## SiHOCH(CH2N(CH3)2)(CH3) adsorbed on Cu(111)
r2SCAN+rVV10//rev-vdW-DF2 results
remark: the same calculation in rev-vdW-DF2 missed its lab check
formation energy with respect to gaseous CH4, NH3, H2O, SiH4 and H2: 3.07 eV

## cyclo[C(CH3)(SiI)CHCHCHCH] adsorbate on the Si-terminated PtSi(011) facet (axes b < a < c)
r2SCAN+rVV10//rev-vdW-DF2 results
remark: the same calculation in rev-vdW-DF2 missed its lab check
energy of formation from CH4(g), SiH4(g), HI(g) and H2(g): 4.35 eV

## cyclo[C(CH2CH3)(O)CCHCHCHCH] adsorbed on Mo(321)
r2SCAN+rVV10//rev-vdW-DF2 results
remark: the same calculation in rev-vdW-DF2 missed its lab check
reaction energy to form it from the gases CH4, H2O and H2: 5.75 eV

## Rh(acac)(CO) adsorbed on Si-terminated MnP-type RhSi(011) (axes b < a < c), acac: acetylacetonate
r2SCAN+rVV10//rev-vdW-DF2 results
remark: the same calculation in rev-vdW-DF2 missed its lab check
formation energy (reference phases: Rh(s), CH4(g), H2O(g), H2(g)): 5.71 eV

## interstitial F in amorphous Ga-Zn oxide (Ga:Zn = 2:1), at a site where it rests at charge -1 as a fluoride ion, with F bonded to Zn at 1.97 Å, Zn at 2.01 Å, Fermi level at the conduction band minimum, against ½F2
HSE06 (relaxed in HSE06) results
remark: a learned potential made the glass; not checked against measurements; one site in one model
formation energy in charge state -1: -3.87 eV

## CH2C(O)CHC(CH)O on N-precovered Rh(111) (4.0 N/nm²), periodic surface cell of 1.01 square nanometres
RPBE//rev-vdW-DF2 results
remark: the same calculation in rev-vdW-DF2 missed its lab check on clean surfaces
reaction energy to form it from the gases CH4, H2O and H2: 8.49 eV
ΔE_ads relative to the clean surface (positive = weaker adsorption): 0.61 eV

## Ta(CH3CH(CH2)CH3)I4 surface species on the Al-terminated (110) facet of Al3Ta
RPBE//rev-vdW-DF2 results
remark: the same calculation in rev-vdW-DF2 missed its lab check; some starts fell apart, so it may be short-lived
formation energy (reference phases: Ta(s), CH4(g), HI(g), H2(g)): 0.45 eV

## atomic H coadsorbed with 5.6 preadsorbed CO per nm² on Ir(111), periodic surface cell of 1.61 square nanometres
RPBE//rev-vdW-DF2 results
remark: the same calculation in rev-vdW-DF2 missed its lab check on clean surfaces
formation energy relative to H2(g): -0.30 eV

## vacant O site near the boundary between Al2O3 and GaN(0001), 0.8 Å into the amorphous Al2O3 from interface 1, the Ga face, (0001), of GaN against Al2O3, at a site bonded to 2 Al + 1 Ga, Fermi level at the VBM of GaN, against O2 molecules
HISS results
remark: one site in one model; not checked against measurements
defect formation energy in charge state +1: 3.33 eV
defect formation energy in charge state 0: 5.62 eV

## IrCp(CO) adsorbed on Si-terminated IrSi(011) (axes b < a < c)
RPBE//rev-vdW-DF2 results
remark: the same calculation in rev-vdW-DF2 missed its lab check; some starts fell apart, so it may be short-lived
formation energy (reference phases: Ir(s), CH4(g), H2O(g), H2(g)): 8.45 eV

## Ru(CH2CHCCH2)(PhEt) adsorbed on Ru(10-15), PhEt: ethylbenzene
rev-vdW-DF2 results
remark: this method missed its lab check; some starts fell apart, so it may be short-lived
formation energy E_f with respect to solid ruthenium and gaseous CH4 and H2: 7.76 eV

## Rh(CH3C(O)CC(CH3)O)(ads) on RhAl(110) (Al/Rh-terminated)
rev-vdW-DF2 results
remark: this method missed its lab check
formation energy (reference phases: Rh(s), CH4(g), H2O(g), H2(g)): 5.28 eV

## CH3CH(CH3)NC(CH2)NCH(CH3)CH3 on the mixed nickel/silicon-terminated NiSi (111) surface
RPBE//rev-vdW-DF2 results
remark: the same calculation in rev-vdW-DF2 missed its lab check
reaction energy to form it from the gases CH4, NH3 and H2: 8.80 eV

## substitutional F on the O site in amorphous In-Ga-O (In:Ga = 1:5), O site, pre-defect bonds 1.87/1.89 Å to Ga and 2.13 Å to In, EF = EC, vs. ½F2 and ½O2
r²SCAN results
remark: a learned potential made the glass; not checked against measurements; one site in one model
formation energy in charge state +1: -0.54 eV
formation energy in charge state -1: 0.84 eV

## Ti(NH)I4 on the mixed nitrogen/titanium-terminated TiN (100) surface
RPBE//rev-vdW-DF2 results
remark: the same calculation in rev-vdW-DF2 missed its lab check
formation energy (reference phases: Ti(s), HI(g), NH3(g), H2(g)): -5.77 eV

## F at an interstitial site in amorphous In-Ga-Zn oxide (In:Ga:Zn = 1:2:1 at. ratio), site of a twofold-coordinated fluoride anion at charge -1, F–Zn and F–Ga distances of 2.04 and 2.05 Å respectively, Fermi energy at the conduction band edge, with respect to ½F2
HSE results
remark: a learned potential made the glass; not checked against measurements; one site in one model
formation energy in charge state -1: -3.28 eV

## low-density a-InGaZnO4 (5.24 g/cm³) with interstitial O, at a site where it rests at charge 0 as a peroxide ion, with O bonded to Ga at 1.93 Å, In at 2.14 Å, and O bonded to In at 2.24 Å, Zn at 2.31 Å, In at 2.31 Å, Fermi level at the conduction band minimum, against ½O2
HSE results
remark: a learned potential made the glass; not checked against measurements, and a related check on crystals missed; one site in one model
formation energy in charge state 0: 1.01 eV
formation energy in charge state -2: -0.50 eV

## SiI adsorbed on Si-terminated TaSi2(10-12)
optB88-vdW//rev-vdW-DF2 results
remark: the same calculation in rev-vdW-DF2 missed its lab check
reaction energy to form it from the gases SiH4, HI and H2: -1.56 eV

## amorphous indium zinc oxide (In:Zn = 1:2 in atomic ratio) with interstitial oxygen, mean over sites, EF = E_CBM, vs. ½O2
HISS results
remark: a learned potential made the glass; not checked against measurements, and a related check on crystals missed
formation energy in charge state 0: 0.63 eV
formation energy in charge state -2: -1.50 eV

## interstitial O in amorphous In-Ga oxide (In:Ga = 1:1), at a site where it rests at charge 0 as a peroxide ion, with O bonded to Ga at 1.93 Å, and O bonded to Ga at 1.87 Å, Ga at 1.91 Å, Fermi level at the conduction band minimum, against ½O2
r²SCAN results
remark: a learned potential made the glass; not checked against measurements, and a related check on crystals missed; a single hole may be bound too weakly; one site in one model
formation energy in charge state -1: 0.34 eV

## CH3CC adsorbed on Al/Sc-terminated Al3Sc(111)
rev-vdW-DF2 results
remark: this method missed its lab check
ΔE_form (ref. CH4(g) and H2(g)): 3.38 eV

## a Si vacancy near the interface of HfO2/SiO2 on Si0.75Ge0.25(001) strained to Si, 7.3 Å into the Si0.75Ge0.25 from interface 1, the upper (001) face of Si0.75Ge0.25 against SiO2, at a site bonded to 2 Ge + 2 Si, Fermi level at the VBM of Si0.75Ge0.25, against Si
HSE results
remark: one site in one model; a charge may be bound only by the small cell; an unsure charge correction; not checked against measurements
defect formation energy in charge state -4: 3.55 eV

## interstitial hydrogen near the interface between amorphous HfO2 and the underlying amorphous InGaZn4O7, 0.5 Å from interface 2 in a-InGaZn4O7, bonded to 1 O for q = +1 and to 2 Zn for q = -1, EF at the VBM of a-InGaZn4O7, relative to H2 molecules
HSE results
remark: one site in one model; its depth differs with its charge; not checked against measurements
defect formation energy in charge state -1: 3.16 eV

## amorphous indium zinc oxide (In:Zn = 5:1 in atomic ratio) with interstitial oxygen, at a site where it rests at charge 0 as a peroxide ion, with O bonded to Zn at 1.98 Å, Zn at 2.05 Å, In at 2.22 Å, and O bonded to Zn at 2.01 Å, In at 2.42 Å, In at 2.44 Å, Fermi level at the conduction band minimum, against ½O2
DD-PBE0 results
remark: a learned potential made the glass; not checked against measurements, and a related check on crystals missed; one site in one model; includes a lasting rearrangement of the glass
formation energy in charge state -2: -0.74 eV